DFT results

## Ge2SSe3Sn2 in R3m
SCAN+rVV10 results
remark: doubtful: the gap is so narrow that the bands may be inverted
hole conductivity effective mass (directional harmonic mean): 0.343 m0

## SbSe3Si in R-3
r2SCAN+D3(BJ) results
hole conductivity effective mass (directional harmonic mean): 0.578 m0
ω_max(Γ) of the simulation cell: 544.6 cm⁻¹

## MgAg2SnSSe3 in Cm
HLE17 results
remark: doubtful
hole conductivity effective mass (directional harmonic mean): 0.498 m0

## AgCs2LiO4Th in Cm
r2SCAN+D4 results
remark: doubtful
hole conductivity effective mass (directional harmonic mean): 2.348 m0

## Sr2Sc3InO8 in Cm
r2SCAN meta-GGA results
remark: doubtful
hole conductivity effective mass (directional harmonic mean): 1.493 m0

## Ba4Mg2BiAsSb2 in Pm
r2SCAN meta-GGA results
hole conductivity effective mass (directional harmonic mean): 0.834 m0

## KRbPdH2 (potassium rubidium palladium hydride) in Cmcm
DFT-LDA results
hole conductivity effective mass (directional harmonic mean): 1.501 m0

## BrHOSr in P6_3mc
r2SCAN+D3(BJ) results
hole conductivity effective mass (directional harmonic mean): 1.364 m0

## Mg2Ta2O7 in Fd-3m
DFT-LDA results
hole conductivity effective mass (directional harmonic mean): 1.295 m0

## CsRbLi2S2 (cesium rubidium lithium sulfide) in P4mm
optB88-vdW results
hole conductivity effective mass (directional harmonic mean): 1.152 m0

## Mg3CdTe2S2 in Cmm2
r2SCAN meta-GGA results
hole conductivity effective mass (directional harmonic mean): 0.508 m0
ω_max(Γ) of the simulation cell: 309.0 cm⁻¹
ΔE_mix vs. P-43m Mg3CdTe4 and P-43m Mg3CdS4: 47.73 meV atom⁻¹

## Fr2AgBiCl6 in Fm-3m
GGA-PBEsol results
hole conductivity effective mass (directional harmonic mean): 0.401 m0
polycrystalline shear modulus in the Voigt-Reuss-Hill approximation: 10.31 GPa
E_VRH: 27.76 GPa
C11: 47.06 GPa
C12: 21.44 GPa
C44: 8.92 GPa